First-principles data

## a-SiO₂ (4.1 OH/nm²), C atom (in C11H24N3Zr; bonded to 3 H and N; C-N 1.47 Å; one of 4 alike) of reacted ZrCp(NMe2)3 (turned into C11H24N3Zr (with H from the slab, on O)), at a coverage of 0.69/nm²
r²SCAN ΔSCF on r²SCAN+rVV10 geometries results
remark: not checked against measurements; one small patch, and a learned potential made the glass; the surface is metastable, as it has a lower form; other products may be lower
core-level C 1s binding-energy shift (relative to C bonded to 3 H and N in gaseous ZrCp(NMe2)3): -0.11 eV
initial-state part of the C 1s shift (relative to C bonded to 3 H and N in gaseous ZrCp(NMe2)3): 0.55 eV
final-state (screening) part of the C 1s shift (relative to C bonded to 3 H and N in gaseous ZrCp(NMe2)3): -0.66 eV

## a-Al₂O₃ (7.2 OH/nm²), C atom (in C12H31N4W; bonded to N and 3 C; one of 2 alike) of reacted W(NtBu)2(NMe2)2 (turned into C12H31N4W (with H from the slab, on O)), at a coverage of 0.45/nm²
PBEsol ΔSCF on r²SCAN+rVV10 geometries results
remark: not checked against measurements; one small patch, and a learned potential made the glass; the surface is metastable, as it has a lower form; other products may be lower
core-level C 1s binding-energy shift (relative to C bonded to N and 3 C in gaseous W(NtBu)2(NMe2)2): 0.33 eV

## bare Ru(0001) slab, C atom (in C2H6ClSi; bonded to 3 H and Si) of reacted SiMe2Cl2 (split into C2H6ClSi (on Ru) and Cl (on Ru)), at a coverage of 0.99/nm²
RPBE ΔSCF on r²SCAN+rVV10 geometries results
remark: not checked against measurements; other products may be lower
core-level C 1s binding-energy shift (relative to C bonded to 3 H and Si in gaseous SiMe2Cl2, after adding the adsorbate-free surface's work function): -1.77 eV

## bare Mo(110) slab, C atom (bonded to 2 H, C and Ru; one of 2 alike) of intact adsorbed tricarbonyl(2,3-dimethylbutadiene)ruthenium, at a coverage of 0.89/nm²
r²SCAN ΔSCF on r²SCAN+rVV10 geometries results
remark: not checked against measurements; at best metastable, as a reacted form is lower
core-level C 1s binding-energy shift (relative to C bonded to 2 H, C and Ru in gaseous Ru(dmbd)(CO)3, after adding the adsorbate-free surface's work function): -1.51 eV
initial-state part of the C 1s shift (relative to C bonded to 2 H, C and Ru in gaseous Ru(dmbd)(CO)3, after adding the adsorbate-free surface's work function): 0.55 eV
final-state (screening) part of the C 1s shift (relative to C bonded to 2 H, C and Ru in gaseous Ru(dmbd)(CO)3, after adding the adsorbate-free surface's work function): -2.06 eV